At the RPBE level, a (001)-oriented tetragonal Ac5RuS4 surface (No. 87) shows a nitrogen adsorption energy calculated with the RPBE functional of -0.86 eV.

At the RPBE level, Y3RuTe2 (C2/m) shows a nitrogen adsorption energy calculated with the RPBE functional of -1.32 eV.

At the RPBE level, the (001) surface of Li2NpGe2 (I4/mmm) shows a nitrogen adsorption energy calculated with the RPBE functional of -1.40 eV.

According to RPBE, the (111) surface of KB6 (Pm-3m) has a nitrogen adsorption energy calculated with the RPBE functional of -0.83 eV.